Calculated properties

[GGA-PBEsol] Ni13Sr16H48 [Fm-3m, No. 225]: net magnetization = 0.00 μ_B/atom
[r²SCAN] KTeO3 (3 1 1) [Fm-3m, No. 225] (remark: may be polar): γ_surf = 0.45 J/m2
[r2SCAN+rVV10] Rb2HgZn2GeTe6 [C2/c]: formation energy = -0.58 eV/atom
[HSE] Mn3Tb4GeO14 [R-3m, No. 166] (remark: 4f levels left out): calculated energy band gap = 2.98 eV
[HSE] SrHgO2 [R-3m]: calculated energy band gap = 3.97 eV
[r²SCAN] Ag5TlSe [P4/nmm]: r2SCAN resistivity of a square wire of width 8 nm at 300 K = 28.2 μΩ cm
[r²SCAN] WAl2N4 (1 1 2) [I-42d, No. 122] (remark: may be polar): γ_surf = 2.27 J/m2
[Boltzmann equation in r2SCAN] BeAlSiO3N [P63/m]: fraction of the phonon thermal conductivity carried by interband tunneling at 300 K (r2SCAN BTE) = 3.00 %, r2SCAN Boltzmann-transport lattice thermal conductivity anisotropy (highest/lowest direction) at 300 K = 3.93, κ_lat along the lowest-conductivity axis (T = 300 K, BTE, r²SCAN) = 24.92 W/(m K), average phonon broadening relative to mode frequency at 300 K from the BTE with the r2SCAN functional = 0.40 %, BTE-calculated mean phonon thermal conductivity κ_ph at 300 K using the r²SCAN functional = 49.27 W/(m K), r²SCAN κ_l,avg at T = 300 K and grain size d = 20 nm = 12.8 W/(m K)
[r2SCAN+rVV10] SbBO6Te [P31c, No. 159]: net magnetization = 0.00 μ_B/atom
[r2SCAN, with HSE06's ε∞] Mn2MgCaO4 [Pc, No. 7]: static dielectric constant = 7.6
[r2SCAN+U] NbHoO3 [Pma2, No. 28] (remark: 4f moments left out): net magnetization = 0.00 μ_B/atom
[HSE] Al2TlKO4 [Pbca, No. 61]: calculated direct band gap = 4.09 eV